DFT results

## intermetallic Pt$_2$Au (#139)
hybrid DFT (HSE06) results
computed bandgap energy: 0.00 eV

## TiZr3N4 (Pmmm)
HSE12s results
computed bandgap energy: 0.00 eV

## KAgTe (potassium silver telluride) (#187)
MN15-L results
computed bandgap energy: 0.53 eV

## cubic perovskite KTaO$_3$
DFT (LDA) results
computed bandgap energy: 2.10 eV
measured: band gap 3.5 eV (perovskite, approximate)

## HgPbZn$_3$S$_3$Te$_2$ (#8), on the lattice of CdHgZn3S3Te2
r2SCAN+rVV10 results
computed bandgap energy: 1.13 eV

## Rb4Pd2As3P (Pm)
DFT (r2SCAN) results
computed bandgap energy: 1.12 eV

## Sr$_5$Bi$_2$O$_2$ (strontium bismuth oxide) (#123)
mBEEF results
computed bandgap energy: 0.94 eV

## Cl6LiRb2Sb (Fm-3m), on the lattice of Rb2LiAlCl6
GW (G0W0 from r2SCAN) results
computed bandgap energy: 4.63 eV

## La$_2$Rh$_4$NiPdB$_2$ (#139), -3% uniaxial strain along [001]
hybrid DFT (HSE06) results
computed bandgap energy: 0.00 eV

## ordered CdBr$_{0.5}$Cl$_{2.5}$ (#5)
DSH results
computed bandgap energy: 5.96 eV

## intermetallic HfPt$_2$Ga (#194), +1.5% biaxial strain in the (11-20) plane, other dimensions held
HISS results
computed bandgap energy: 0.00 eV

## LaScV$_2$O$_8$ (lanthanum scandium vanadium oxide) (#119)
hybrid DFT (HSE06) results
computed bandgap energy: 4.25 eV